Computed values

iron-doped HfO$_2$ in the polar Pca2_1 phase, Fe on 12.5% of cation sites with compensating V_O on 3.12% of O sites, stress-free, single Hf$_{28}$Fe$_4$O$_{62}$ special quasirandom structure, collective polarization reversal through the nonpolar tetragonal intermediate; HSE06 on r2SCAN+rVV10 geometries (remark: not checked against measurements); switching barrier 86.3 meV per formula unit
wurtzite GaN alloyed with Sc at 50% of the cation sites, (0001) film, in-plane biaxial strain +3%, a single quasi-random Ga$_{24}$Sc$_{24}$N$_{48}$ configuration, best (lowest) unconstrained path found for reversing P in 48 f.u.; DFT (PBEsol) (remark: not checked against measurements); switching barrier 28.5 meV per formula unit